cubic ScNi₂(111) deposited on TaN(112̄0) [P6̄m2]
functional: r²SCAN+rVV10
work of separation: 3.89 J/m²
shortest distance across: 1.93 Å
contact potential: 0.01 eV